DFT results

Sb substituting for Si in Sc2AlSi2 in C2/m (1 in 12) was studied in r2SCAN+rVV10+SOC, where its density of states within about 0.4 eV of the Fermi level equals 0.417 states/eV per atom.
In substituting for Zn (site 2 of 3) in Y6Zn5Sn in C2/m (1 in 10) was studied in DFT-HSE06, where its density of states within about 0.4 eV of the Fermi level equals 0.535 states/eV per atom.
A neutral Ge-site vacancy (VGe) (10-fold site) in ZrNi3Ge2Si2 in Pm, no. 6 (32-atom host supercell) was studied in MGGAC, where its density of states within about 0.4 eV of the Fermi level equals 0.389 states/eV per atom.
A neutral H interstitial in In5As3Sb2 in C2/m (30-atom cell) was studied in DFT-PBEsol, where its density of states within about 0.4 eV of the Fermi level equals 0.481 states/eV per atom.
Within DFT-HSE06, a substitutional P impurity at the C site (PC) (site 1 of 2) in Nb4AlC3 MAX phase (with 16.7% phosphorus) is found to have a density of states within about 0.4 eV of the Fermi level of 0.329 states/eV per atom.
A nanosheet of Zr3TaSe8 was studied in DFT-HSE06, where its density of states within about 0.4 eV of the Fermi level equals 0.238 states/eV per atom.
BaCaMn2O5 in P4/mmm was studied in DFT-HSE06 (remark: not the ground state), where its density of states within about 0.4 eV of the Fermi level equals 0.050 states/eV per atom, its spin polarisation near the Fermi level equals 100 % and its largest spin moment on one atom equals 3.460 μB.
Within DFT-PBEsol, a substitutional Pt impurity at the Rh site (PtRh) (site 2 of 2) in NbRh in Pmma, no. 51 (1 out of 12) is found to have a density of states within about 0.4 eV of the Fermi level of 0.848 states/eV per atom.
A substitutional W impurity at the Mo site (WMo) in Mo2Ru3Ni in P-6m2, no. 187 (with 12.5% tungsten) was studied in OFR2, where its density of states within about 0.4 eV of the Fermi level equals 1.114 states/eV per atom, its spin polarisation near the Fermi level equals -8.14 % and its largest spin moment on one atom equals 0.370 μB.
Within DFT-PBEsol, Hf2ZrZnP in Cmc2_1, no. 36 is found to have a density of states within about 0.4 eV of the Fermi level of 0.700 states/eV per atom and an energy of mixing from Zr3ZnP and Hf3ZnP in the Cmcm structure of 1.308 meV/atom.
A neutral O vacancy (site 2 of 2) in Pb2HfRuO6 in I4/m (30-atom cell) was studied in DFT-r2SCAN, where its density of states within about 0.4 eV of the Fermi level equals 0.213 states/eV per atom, its spin polarisation near the Fermi level equals -97.43 %, its net spin moment of the cell equals 6 μB and its largest spin moment on one atom equals 1.533 μB.
Within DFT-r2SCAN, a neutral Sc-site vacancy (VSc) (site 1 of 4) in Sc9HfAl2 in P4/mmm, no. 123 (24-atom host supercell) is found to have a density of states within about 0.4 eV of the Fermi level of 1.255 states/eV per atom.
A substitutional In impurity at the Ga site (InGa) in Mg2Ga2Al3 in C2/m, no. 12 (1 out of 8) was studied in DFT-HSE06, where its density of states within about 0.4 eV of the Fermi level equals 0.260 states/eV per atom.
Within r2SCAN+D3(BJ), a substitutional Hg impurity at the Ga site (HgGa) in Pt3GaO8 in R-3m, no. 166 (1 out of 4) is found to have a density of states within about 0.4 eV of the Fermi level of 0.558 states/eV per atom.
Within DFT-r2SCAN, In substituting for Ag in AgCu2 in Fd-3m (1 in 8) is found to have a density of states within about 0.4 eV of the Fermi level of 0.313 states/eV per atom.
Ta2RuFe3 in P63/mmc was studied in HSE12, where its density of states within about 0.4 eV of the Fermi level equals 0.439 states/eV per atom, its spin polarisation near the Fermi level equals 35.93 % and its largest spin moment on one atom equals 3.285 μB.
Within DFT-HSE06, a neutral C-site vacancy (VC) (next to 4 Hf and 2 Zr) in ordered Hf0.2Zr0.8C in I4/mmm, no. 139 (50-atom host supercell) is found to have a density of states within about 0.4 eV of the Fermi level of 0.103 states/eV per atom.
Within vdW-DF-C09, trilayer nickelate La438 is found to have a density of states within about 0.4 eV of the Fermi level of 0.430 states/eV per atom.
A neutral Ni vacancy (next to 4 Se and 2 Te) in a sheet of Ni2TeSe3 (36-atom cell) was studied in DFT-PBEsol, where its density of states within about 0.4 eV of the Fermi level equals 0.464 states/eV per atom.
A substitutional Cd impurity at the Au site (CdAu) (5-fold site) in Sr2Au3Ga4Bi in C222, no. 21 (1 out of 9) was studied in DFT-r2SCAN, where its density of states within about 0.4 eV of the Fermi level equals 0.349 states/eV per atom.
Within DFT-PBEsol, a substitutional Nb impurity at the Hf site (NbHf) (site 1 of 2) in Hf4Zr2C5 in R-3m, no. 166 (1 out of 12) is found to have a density of states within about 0.4 eV of the Fermi level of 0.394 states/eV per atom.
Co13Pd in Cm, no. 8 was studied in HSEsol (remark: doubtful: the run may have ended in a false, metastable or unconverged electronic or spin state), where its density of states within about 0.4 eV of the Fermi level equals 0.348 states/eV per atom, its spin polarisation near the Fermi level equals -48.79 % and its largest spin moment on one atom equals 2.140 μB.
Within r2SCAN-L, a neutral Nb antisite on the Ti site (NbTi) in TiTa2NbC4 in P4/mmm, no. 123 (32-atom host supercell) is found to have a density of states within about 0.4 eV of the Fermi level of 0.331 states/eV per atom.
Within DFT-r2SCAN, a neutral Zr-site vacancy (VZr) (site 1 of 5) in HfZr12Al3 in P4/mmm, no. 123 (32-atom host supercell) is found to have a density of states within about 0.4 eV of the Fermi level of 1.008 states/eV per atom.
Ca3Sc2HfAs6 in C2/m, no. 12 was studied in DFT-r2SCAN, where its density of states within about 0.4 eV of the Fermi level equals 0.421 states/eV per atom.
Within OFR2, YTaCo4B4 in P4/mmm is found to have a density of states within about 0.4 eV of the Fermi level of 0.507 states/eV per atom.
Within HISS, a neutral Sc-site vacancy (VSc) in ScNbGe in I4/mmm, no. 139 (30-atom host supercell) is found to have a density of states within about 0.4 eV of the Fermi level of 0.562 states/eV per atom.
A neutral Au antisite on the Sn site (AuSn) (site 3 of 4) in Au7CuSn8 in P-3m1, no. 164 (48-atom host supercell) was studied in r2SCAN+SOC, where its density of states within about 0.4 eV of the Fermi level equals 0.328 states/eV per atom.
TaSnSe2 in P6_3/mmc, no. 194 was studied in HISS (remark: doubtful), where its density of states within about 0.4 eV of the Fermi level equals 0.311 states/eV per atom.
Within HSE03, a substitutional Cd impurity at the Cu site (CdCu) in η-carbide-type Ti4Cu2O (1 out of 8) is found to have a density of states within about 0.4 eV of the Fermi level of 0.426 states/eV per atom, a spin polarisation near the Fermi level of -16.33 %, a net spin moment of the cell of 10 μB and a largest spin moment on one atom of 0.500 μB.
A neutral Ag-site vacancy (VAg) (site 1 of 2) in AuAg4Al in Cmmm, no. 65 (36-atom host supercell) was studied in DFT-r2SCAN, where its density of states within about 0.4 eV of the Fermi level equals 0.291 states/eV per atom.
Within DFT-PBEsol, a substitutional vanadium impurity at the Mn site in LaYMn4Si4 in P4/mmm, no. 123 (1 out of 12) is found to have a density of states within about 0.4 eV of the Fermi level of 0.669 states/eV per atom, a spin polarisation near the Fermi level of -7.36 %, a net spin moment of the cell of 17.96 μB and a largest spin moment on one atom of 1.826 μB.